First-principles data

At the PBEsol level, In substituting for Au in BaAuGe in P63/mmc (1 in 8) shows a near-Fermi-level density of states (DOS, window half-width ≈ 0.4 eV) of 0.662 states/eV per atom.
According to r²SCAN, Ni replacing Tl (site 1 of 2) in RbScTl$_{2}$Cl$_{6}$ in R3, No. 146 (1 in 6) has a calculated largest spacing between adjacent energy levels near the Fermi level of 0.968 eV and a calculated energy gap between occupied and unoccupied states of 0.000 eV.
At the HSE06 level, MgLaYAl in F$\bar{4}$3m, No. 216 shows a near-Fermi-level density of states (DOS, window half-width ≈ 0.2 eV) of 0.452 states/eV per atom and an average Fermi velocity of 4.263 10⁵ m/s.
At the r2SCAN+rVV10 level, Ti substituting for Nb in FeNbGe2 in P4/nmm (1 in 8) shows a near-Fermi-level density of states (DOS, window half-width ≈ 0.4 eV) of 0.363 states/eV per atom, a spin polarization near the Fermi level of -29.58 %, a total magnetization of the cell of 23.26 Bohr magnetons and a maximum local spin moment of 2.882 Bohr magnetons.
According to PBEsol, the (110) surface of V2Ru2Ga in Cmcm (8.9 Å film) has a near-Fermi-level density of states (DOS, window half-width ≈ 0.2 eV) of 0.833 states/eV per atom.
According to HSE06, V$_{2}$W(10$\bar{1}$0) in P6$_{3}$/mmc, No. 194 (8.5 Å film) has a near-Fermi-level density of states (DOS, window half-width ≈ 0.2 eV) of 0.604 states/eV per atom.
According to HISS, NaMn$_{3}$O$_{6}$(010) in C2/m, No. 12 (12.6 Å film) has a calculated energy band gap of 2.32 eV.
According to optB88-vdW, La replacing Y (site 3 of 3) in Mg$_{4}$Y$_{5}$Ag in P4/mmm, No. 123 (1 in 20) (remark: doubtful: it includes the strain energy of another functional's geometry) has a ΔE$_{sub}$ of 0.13 eV.